{"formula": "CH2CCHCCH2 on a NiSi(010) surface terminated by both Ni and Si atoms (indexed with b < a < c)", "xc": "RPBE//rev-vdW-DF2", "remark": "the same calculation in rev-vdW-DF2 missed its lab check", "formation energy referenced to gas-phase CH4 and H2 [eV]": 6.05}